{"formula": "hydroxylated (001) surface of monoclinic HfO2 with 7.6 bridging OH groups per nm²", "case": "Hf atom (in C3H8HfN; bonded to N, and to 4 O of the surface) of the adsorbed product of the step O-H* + (O)2Hf(NEtMe)2* → (O)3Hf(NEtMe)* + HNEtMe (earlier: Hf(NEtMe)4 binds at O-H and loses NEtMe as HNEtMe, then the grafted group loses NEtMe as HNEtMe to another O-H), coverage 0.95 per nm²", "xc": "HSE06 ΔSCF on r²SCAN+rVV10 geometries", "remark": "its lab check passed, but had no case like this; the product may have lower forms; less sure for a transition metal in a compound", "Hf 4f7/2 core-level shift with respect to the substrate line [eV]": -0.40}
{"formula": "amorphous In-Ga-Zn oxide (In:Ga:Zn = 1:4:1)", "case": "O atom (neighbours Ga at 1.84 Å (which has 4 O), Ga at 1.85 Å (3 O), Zn at 1.97 Å (4 O); 3.22 Å from the defect) at an O vacancy holding one H (charge 0; as H on metal; the missing O was bonded to 2 Ga and 1 Zn; nearest metals Ga at 1.8 Å, Ga at 1.9 Å, Zn at 2.1 Å, Zn at 3.5 Å and In at 3.7 Å)", "xc": "r²SCAN", "remark": "not checked against measurements; a learned potential made the glass; it may ionize in a larger cell; this form is never the stable one in HSE06", "¹⁷O isotropic hyperfine coupling constant [MHz]": -66.8, "smallest-magnitude principal value of the ¹⁷O hyperfine tensor [MHz]": -54.3, "¹⁷O hyperfine tensor eigenvalue of second-largest magnitude [MHz]": -54.7, "largest-magnitude principal value of the ¹⁷O hyperfine tensor [MHz]": -91.5}